[CCSD(T)//ωB97X-D3(BJ)] gas-phase dissociative electron attachment e⁻ + Mg(NH2)(NHtBu) → Mg(NH2)⁻ + NHtBu (remark: not checked against measurements): thermochemical onset at 0 K = 2.33 eV
[PBE0-D3(BJ)//ωB97X-D3(BJ)] gas-phase dissociative ionization e⁻ + MoO2(NH2)(iPr-amd) → MoO2(iPr-amd)⁺ + NH2 + 2 e⁻, iPr-amd: N,N'-diisopropylacetamidinato (remark: not checked against measurements): thermochemical onset at 0 K = 9.74 eV
[PBE0-D3(BJ)//ωB97X-D3(BJ)] gas-phase dissociative electron attachment e⁻ + NbCl4(OSiMe3) → NbCl3(OSiMe3)⁻ + Cl (remark: not checked against measurements): thermochemical onset at 0 K = 1.33 eV
[r²SCAN-D4//ωB97X-D3(BJ)] gas-phase dissociative ionization e⁻ + PdCl2(cod) → PdCl(cod)⁺ + Cl + 2 e⁻, cod: 1,5-cyclooctadiene (remark: not checked against measurements): thermochemical onset at 0 K = 10.01 eV
[CCSD(T)//ωB97X-D3(BJ)] gas-phase reaction e + SiF3(OAc) → SiF3 + OAc⁺ + 2e with rearrangement of the cation (remark: not checked against measurements): thermochemical onset at 0 K = 13.14 eV
[B2GP-PLYP-D3(BJ)//ωB97X-D3(BJ)] reaction WCl5(NiPr2)(g) + e⁻ → WCl5(g) + NiPr2⁻(g) (remark: not checked against measurements): thermochemical onset at 0 K = 1.63 eV
[CCSD(T)//ωB97X-D3(BJ)] gas-phase dissociative electron attachment e⁻ + ZrCl4(NCMe) → ZrCl3(NCMe)⁻ + Cl, NCMe: acetonitrile (remark: not checked against measurements): thermochemical onset at 0 K = 1.68 eV
[r²SCAN-D4//ωB97X-D3(BJ)] the gas-phase dissociative ionization e⁻ + Hf(NH2)2(NMe2) → Hf(NH2)2 + NMe2⁺ (rearranged) + 2 e⁻ (remark: not checked against measurements; the spin-orbit correction may lower a closed shell slightly too much): thermochemical onset at 0 K = 10.10 eV